{"formula": "GaBiSO6", "sg": "#149", "xc": "WC", "calculated electronic band gap [eV]": 2.29}
{"formula": "Ag4Br2I5Cl", "sg": "#8", "xc": "rVV10", "density of electronic states g(E) within roughly 0.4 eV on either side of the Fermi level [states/eV per atom]": 0.597, "isotropic shear modulus μ (Hill approximation) [GPa]": 6.77, "Young's modulus (Voigt–Reuss–Hill average) [GPa]": 18.46, "maximum zone-centre phonon frequency ω_max of the modelled cell [1/cm]": 198.8, "Ag2BrCl3–Ag2BrI3 mixing energy (Pm endmembers as reference) [meV/atom]": -5.150, "ν (Hill average)": 0.363}
{"formula": "GeSi7C2", "sg": "#160", "xc": "r2SCAN meta-GGA", "formation energy [eV/atom]": 0.32}
{"formula": "NbCo4Al", "sg": "F-43m", "case": "+1.5% uniaxial strain along [001]", "xc": "DFT-LDA", "density of electronic states g(E) within roughly 0.2 eV on either side of the Fermi level [states/eV per atom]": 1.175, "elastic strain energy [meV/atom]": 1.752, "uniaxial stress (tension positive) [GPa]": 3.268}
{"formula": "Sc3Rb3Te4Se2", "sg": "#12", "xc": "GGA-PBEsol", "formation energy [eV/atom]": -1.35}
{"formula": "Al2ZrSr3O9", "sg": "#164", "xc": "HSE06 hybrid DFT", "volume per atom [Å3/atom]": 11.9}
{"formula": "Al2LaYO6", "sg": "#148", "xc": "GGA-PBEsol", "static relative permittivity": 15.7}
{"formula": "TiSi3C4", "sg": "P3m1", "case": "+0.8% uniaxial strain along [1-100]", "xc": "HSE06 hybrid DFT", "calculated electronic band gap [eV]": 1.68}